First-principles data

[TASK] interstitial C near the interface of SiO2 on 4H-SiC(1-100), 5.1 Å into the amorphous SiO2 from interface 2, bonded to 1 O + 1 Si at charge +2, bonded to 1 O + 2 Si at charge -2 (remark: one site in one model; includes a wider rearrangement of the stack; the defect moves or rebonds away from this site; not converged with the cell's size; the same calculation in HSE06 missed its lab check): U_eff = E(q+1) + E(q−1) − 2E(q) at q = +1 = -0.38 eV
[r²SCAN+rVV10] (0001)-oriented wurtzite Al0.67Sc0.33N between short-circuited titanium-terminated TiN(111) electrodes, 8 cation planes thick, ordered alloy with zigzag chains of the rarer cation, rock-salt TiN strained to fit the film, abrupt single-domain model, polarized from bottom to top, with one N vacancy in the layer of cation plane 7 from the bottom, one per 55 Å², neutral cell, planes counted from the interface that the polarization points away from (remark: not checked against measurements; the electrode is strained by up to 5.6%): polar cation–anion offset (out of plane, cation plane no. 7) = 0.57 Å, polar cation–anion offset (out of plane, cation plane no. 8) = 0.64 Å
[HSE06 on r²SCAN geometries] manganese-doped Si3Ge (P-4m2) containing 7.5×10²⁰ cm⁻³ of substitutional Mn_Ge (6.25% of that sublattice), neutral dopants arranged periodically in an ordered alloy, fixed undoped r2SCAN cell, without spin-orbit interaction (remark: not checked against measurements; its carriers are neither clearly free nor bound): Ec(0.33 of Γ→Z) − E_CBM in the undoped host = 0.179 eV, change on doping in the energy of the conduction valley at 0.33 of the way from Γ to Z relative to the band edge = -0.037 eV
[r²SCAN] amorphous oxide with a metal composition of In:Ga:Zn = 10:1:1, In atom (bonded to 4 O; to 5 O without the defect; 2.51 Å from the defect) at an O vacancy holding two H (charge +2; as one H on metal and a hydroxyl; the missing O was bonded to 3 In and 1 Ga; nearest metals Ga at 1.8 Å, In at 2.2 Å, In at 2.5 Å, In at 2.8 Å and In at 3.6 Å) (remark: such values missed their lab check, which had only other elements; a learned potential made the glass; includes a lasting rearrangement of the glass): ¹¹⁵In quadrupolar coupling constant C_Q = 252 MHz, asymmetry parameter of the nuclear quadrupole interaction = 0.49